First-principles data

We ran r2SCAN+SOC on conduction electrons in lithium silver oxide (LiAg3O2) in Ibam (remark: The undoped crystal's own electrons and holes change the coefficient by 10 μV/K or more up to 10¹⁸ per cm³ at 900 K, and the second set's often at heavier doping and lower temperature too. Those values hang on the gap, and on giving electrons and holes the same relaxation time. r2SCAN usually makes a gap too narrow. HSE06 gives these bands a gap of 1.83 eV) and found that its Seebeck coefficient at 300 K and a carrier concentration of 1e+18 cm⁻³ is -512 uV/K, its Seebeck coefficient at 300 K and a carrier concentration of 1e+19 cm⁻³ is -316 uV/K, its Seebeck coefficient at 300 K and a carrier concentration of 1e+20 cm⁻³ is -135 uV/K and its Seebeck coefficient at 300 K and a carrier concentration of 1e+21 cm⁻³ is -33 uV/K.